DFT results

## Sr24YIr7O48 (P-1)
r²SCAN results
density: 6.23 g/cm³
energy above competing phases: 32 meV/atom
cohesive energy: 5.25 eV/atom
states at Fermi level: 0.17 per eV per atom

## cubic Pu₄Ru₇Ge₆ (Im-3m, #229)
r²SCAN results
density: 12.10 g/cm³
energy above competing phases: -19 meV/atom
cohesive energy: 5.30 eV/atom
states at Fermi level: 0.59 per eV per atom

## rhombohedral Zn₃Al₂SeS₅ (R3, #146)
r²SCAN results
density: 3.48 g/cm³
energy above competing phases: 28 meV/atom
cohesive energy: 3.69 eV/atom

## tetragonal SrNdAlO₄ (I4mm, #107)
r2SCAN+rVV10 results
density: 6.26 g/cm³
energy above competing phases: -1 meV/atom

## rhombohedral Ba₂₄Nb₁₅VO₆₄ (R3m, #160)
r²SCAN results
density: 5.31 g/cm³
energy above competing phases: 24 meV/atom
cohesive energy: 6.35 eV/atom

## Bi14WO24 (P1)
r²SCAN results
density: 8.70 g/cm³
energy above competing phases: 5 meV/atom
cohesive energy: 4.18 eV/atom

## monoclinic Y₃SnSe₂ (C2/m, #12)
r²SCAN results
density: 5.73 g/cm³
energy above competing phases: 14 meV/atom
cohesive energy: 5.11 eV/atom
states at Fermi level: 0.29 per eV per atom

## rhombohedral Li₄Fe₃GaO₈ (R-3m, #166)
r2SCAN+U+rVV10 results
density: 4.54 g/cm³
energy above competing phases: 31 meV/atom

## cubic ZrPd₆Bi (Fm-3m, #225)
r²SCAN results
density: 11.75 g/cm³
energy above competing phases: 91 meV/atom
cohesive energy: 4.53 eV/atom
states at Fermi level: 0.51 per eV per atom

## Hg3In2Se6 (R3)
r2SCAN+rVV10 results
density: 6.83 g/cm³
energy above competing phases: 22 meV/atom
cohesive energy: 2.59 eV/atom

## CuIn2AsTe2 (Cc)
r²SCAN results
density: 5.79 g/cm³
energy above competing phases: 15 meV/atom
cohesive energy: 3.04 eV/atom

## rhombohedral In₃Se₄ (R-3m, #166)
rev-vdW-DF2 results
density: 6.14 g/cm³
energy above competing phases: -12 meV/atom
states at Fermi level: 0.16 per eV per atom